Computed values

[r2SCAN meta-GGA] (100)-oriented MgZrSb surface in P4/nmm, tetragonal, 10.8 Å slab: surface energy = 1.20 J/m2
[DFT-LDA] CuGeSiP3 in Cm, (010) surface, 7.5 Å film (remark: doubtful: it includes the strain energy of another functional's geometry): surface energy = 1.03 J/m2
[r²SCAN+D3(BJ)] HfNb2TiO8 in Cmm2, (010) surface, 10.1 Å film (remark: doubtful: it includes the strain energy of another functional's geometry): surface energy = 1.10 J/m2
[optB88-vdW] (110)-oriented WAu surface in Pm-3m, cubic, 13.6 Å slab (remark: doubtful: it includes the strain energy of another functional's geometry): surface energy = 0.27 J/m2
[HSE06 hybrid DFT] (0001)-oriented indium sesquitelluride surface in R-3c, rhombohedral, 13.3 Å slab (remark: doubtful: it includes the strain energy of another functional's geometry): surface energy = 0.05 J/m2
[WC] (010)-oriented LiMgCl2Br surface in P2_1/m, monoclinic, 5.6 Å slab (remark: doubtful: it includes the strain energy of another functional's geometry): surface energy = 0.35 J/m2
[SOGGA] IrB in P-6m2, (11-20) surface, 7.5 Å film: surface energy = 2.76 J/m2
[HSE06 hybrid DFT] (10-10)-oriented Zr3RhNi2Ga3 surface in P-62m, hexagonal, 6.0 Å slab (remark: doubtful: it includes the strain energy of another functional's geometry): surface energy = 2.34 J/m2
[PET-OMat-S (machine-learned potential)] (100)-oriented PdAuAg4 surface in C2/m, monoclinic, 12.8 Å slab: surface energy = 0.90 J/m2
[HSEsol] (10-10)-oriented Ni3Ga2Al surface in P-3m1, trigonal, 10.5 Å slab (remark: doubtful: it includes the strain energy of another functional's geometry): surface energy = 1.97 J/m2
[DFT-LDA] (101)-oriented Ba8Ca surface in I4/mmm, tetragonal, 11.2 Å slab (remark: doubtful: it includes the strain energy of another functional's geometry): surface energy = 0.43 J/m2
[MACE-MPA-0+D3(BJ) (machine-learned potential)] (11-20)-oriented Sc6TeO12 surface in R-3, rhombohedral, 9.2 Å slab: surface energy = 1.55 J/m2